DFT results

At the LDA level, Cs2RbRhF6 in R-3 shows an elastic stiffness constant C44 of 26.82 GPa, a highest Γ-point phonon frequency of the simulation cell of 567.9 1/cm, a mixing energy relative to Cs3RhF6 and Rb3RhF6 in the R-3 structure of -27.09 meV atom⁻¹, a ν (Hill average) of 0.421, a polycrystalline longitudinal sound velocity of 3.389 km/s and a polycrystalline shear wave velocity of 1.249 km/s.